| Formula | Space group | Case | Theory | Remark | Result |
|---|---|---|---|---|---|
| MgHfPtZn | F$\bar{4}$3m | - | LAK | - | volume 17 Å³ per atom |
| NaIrTe$_{2}$ | P6$_{3}$/mmc | -0.75% isotropic strain within the (0001) plane | hybrid DFT (HSE06) | without LO-TO splitting | top optical phonon 195 cm⁻¹ |
| Rb$_{4}$HCl$_{2}$Br | P2/m | +1% uniaxial strain parallel to [100] | PBEsol+D3(BJ) | without LO-TO splitting | top optical phonon 478 cm⁻¹ |
| TiNb$_{2}$CN$_{2}$ | I4/mmm | - | DFT-PBEsol | - | density of states within about 0.2 eV of the Fermi level 0.385 states/eV per atom; shear modulus (Hill average) 165.6 GPa; Young's modulus (Hill average) 418.5 GPa; elastic constant C11 541.2 GPa; elastic constant C12 292.9 GPa; elastic constant C13 124.5 GPa |